Calculated properties

DFT (PBEsol) predicts that rhombohedral ordered MgS₀.₅Se₀.₅ (No. 166) (under 10 GPa) (remark: without LO-TO splitting) has a highest phonon wavenumber at q = 0 (without LO–TO splitting) of 384 cm⁻¹.

DFT (PBEsol) predicts that rhombohedral In₃GaP₃Sb (No. 160) (under uniaxial strain of -1.5% in the [1-100] direction) (remark: without LO-TO splitting) has a highest phonon wavenumber at q = 0 (without LO–TO splitting) of 348 cm⁻¹.

r²SCAN+D3(BJ) gives trigonal Te₄As₃PI₄ (No. 156) (+2.4% [1-100] uniaxial strain, lateral dimensions fixed) (remark: without LO-TO splitting) a highest phonon wavenumber at q = 0 (without LO–TO splitting) of 254 cm⁻¹.

r2SCAN meta-GGA gives tetragonal Ba₂OPo (No. 129) (remark: without LO-TO splitting) a highest phonon wavenumber at q = 0 (without LO–TO splitting) of 360 cm⁻¹.

DFT-LDA gives SnGe5 (Imm2) (+4.5% biaxial strain in the (010) plane) (remark: without LO-TO splitting) a highest phonon wavenumber at q = 0 (without LO–TO splitting) of 263 cm⁻¹.

MACE-MPA-0 (machine-learned potential) gives Rb2PbI4 (C2/m) (remark: without LO-TO splitting) a highest phonon wavenumber at q = 0 (without LO–TO splitting) of 91 cm⁻¹.

DFT (PBEsol) predicts that monoclinic ordered PbSe₀.₂Te₀.₈ (No. 12) (ε_biax = +1% in the (010) plane) (remark: without LO-TO splitting) has a highest phonon wavenumber at q = 0 (without LO–TO splitting) of 114 cm⁻¹.

r2SCAN meta-GGA predicts that orthorhombic MgCdInBi (No. 47) (-2.4% [001] uniaxial strain, lateral dimensions fixed) (remark: without LO-TO splitting) has a highest phonon wavenumber at q = 0 (without LO–TO splitting) of 175 cm⁻¹.

DFT-LDA predicts that tetragonal Rb₂PoI₆ (No. 87) (remark: without LO-TO splitting) has a highest phonon wavenumber at q = 0 (without LO–TO splitting) of 143 cm⁻¹.

DFT (PBEsol) predicts that hexagonal LaIr₃Rh₂ (No. 191) (remark: without LO-TO splitting) has a highest phonon wavenumber at q = 0 (without LO–TO splitting) of 225 cm⁻¹.

PET-OMat-S (machine-learned potential) gives RbLiCdS2 (I-4m2) (remark: without LO-TO splitting) a highest phonon wavenumber at q = 0 (without LO–TO splitting) of 313 cm⁻¹.

r2SCAN meta-GGA gives CsRbLi2Zn2O4 (C222) (-2% uniaxial strain along [001]) (remark: without LO-TO splitting) a highest phonon wavenumber at q = 0 (without LO–TO splitting) of 572 cm⁻¹.

DFT (PBEsol) predicts that cubic PdSi₂ (No. 225) (remark: without LO-TO splitting) has a highest phonon wavenumber at q = 0 (without LO–TO splitting) of 271 cm⁻¹.

r2SCAN meta-GGA predicts that BaTaNbO6 (Cm) (+1.5% uniaxial strain along [001]) (remark: without LO-TO splitting) has a highest phonon wavenumber at q = 0 (without LO–TO splitting) of 847 cm⁻¹.

DFT (PBEsol) predicts that hexagonal La₂AgCuSi₂ (No. 187) (remark: without LO-TO splitting) has a highest phonon wavenumber at q = 0 (without LO–TO splitting) of 301 cm⁻¹.

PET-MAD-S 1.6+D3(BJ) (machine-learned potential) gives HfSn2GeO8 (Immm) (remark: without LO-TO splitting) a highest phonon wavenumber at q = 0 (without LO–TO splitting) of 832 cm⁻¹.

HSE06 hybrid DFT gives tetragonal LaCuAl₂Ga (No. 107) (ε_biax = -3% in the (001) plane) (remark: without LO-TO splitting) a highest phonon wavenumber at q = 0 (without LO–TO splitting) of 292 cm⁻¹.

DFT (PBEsol) predicts that tetragonal TaTiCrRu (No. 99) (remark: without LO-TO splitting) has a highest phonon wavenumber at q = 0 (without LO–TO splitting) of 320 cm⁻¹.

DFT (PBEsol) gives rhombohedral NbTa₂C₂ (No. 166) (remark: without LO-TO splitting) a highest phonon wavenumber at q = 0 (without LO–TO splitting) of 641 cm⁻¹.

rVV10 gives monoclinic V₂Se₅ (No. 11) (remark: without LO-TO splitting) a highest phonon wavenumber at q = 0 (without LO–TO splitting) of 371 cm⁻¹.

GFN1-xTB (tight binding) gives monoclinic ordered Ge₀.₁₂₅Si₀.₈₇₅ (No. 8) (ε_biax = -2.4% in the (001) plane, all other strains zero) (remark: without LO-TO splitting) a highest phonon wavenumber at q = 0 (without LO–TO splitting) of 485 cm⁻¹.

r2SCAN meta-GGA gives delafossite YCuO₂ (No. 166) (shear strain of +1.5% between the [11-20] and [1-100] directions) (remark: without LO-TO splitting) a highest phonon wavenumber at q = 0 (without LO–TO splitting) of 678 cm⁻¹.

r2SCAN meta-GGA gives hexagonal LuCuSn (No. 194) (remark: without LO-TO splitting) a highest phonon wavenumber at q = 0 (without LO–TO splitting) of 214 cm⁻¹.

PET-MAD-S 1.6 (machine-learned potential) gives orthorhombic Al₃Ni₂ (No. 71) (ε_biax = +2% in the (100) plane, all other strains zero) (remark: without LO-TO splitting) a highest phonon wavenumber at q = 0 (without LO–TO splitting) of 339 cm⁻¹.